Simulation summary

mBEEF run on η-Ti₃N₂, pressurized to 20 GPa finished: N(E) within ~0.2 eV of EF = 0.342 states/eV per atom
r2SCAN+D3(BJ) run on cupric sulfide [Pmmn] finished: lowest Γ-point phonon frequency excluding acoustic modes (imaginary reported as negative) = 123.4 1/cm
PBEsol run on AlGaInYAs₄ [Pm] finished: average volume per atom = 26.4 Å^3/atom
r2SCAN+D3(BJ) run on ZrPt₂S₃Se₃ [P3m1], pressurized to 2 GPa finished: lowest Γ-point phonon frequency excluding acoustic modes (imaginary reported as negative) = 33.26 1/cm
PBEsol+D3(BJ) run on AgPS [Pnma], +2.4% biaxial strain in the (001) plane finished: calculated band gap = 0.00 eV
HSE06 run on Hf3C2P [P-3m1] finished: average volume per atom = 14.2 Å^3/atom
r2SCAN run on HfPtSn2S8 [C2/m] finished: hole effective mass (harmonic mean over directions) = 0.968 m0
AM05 run on scandium sesquisulfide [R3̄], pressurized to 1 GPa finished: average volume per atom = 20.9 Å^3/atom